First-principles data

* Sc₃CuO (#63): WC density of states within about 0.2 eV of the Fermi energy 0.873 states/eV per atom